Within transition-state theory on r2SCAN+rVV10, the reaction La-O-H* + Sn(NMe2)4 → La-O-Sn(NMe2)3* + HNMe2 (next cycle's ligand exchange; following O-H* + LaCp3 → O-La(C5H5)2* + CpH and then O-La(C5H5)2* + H2O → O-La(C5H5)(OH)* + CpH and then O-La(C5H5)(OH)* + H2O → O-La(OH)2* + CpH; the grafted La is bonded to two O and two OH of the surface) on α-cristobalite SiO2(101) slab with 4.9 single Si–OH groups per square nanometer of surface (cell area 1.63 nm²) (remark: this method missed its lab check on barriers; the products lie above the transition state; the reference surface relaxed to a lower form; the starting fragment isn't quite the equation's) is found to have a decadic logarithm of the unimolecular rate constant (s⁻¹) for reaction of the adsorbed complex at 100 °C of 9.4, a decadic logarithm of the unimolecular rate constant (s⁻¹) for reaction of the adsorbed complex at 200 °C of 9.9, a decadic logarithm of the unimolecular rate constant (s⁻¹) for reaction of the adsorbed complex at 300 °C of 10.2 and a decadic logarithm of the unimolecular rate constant (s⁻¹) for reaction of the adsorbed complex at 400 °C of 10.4.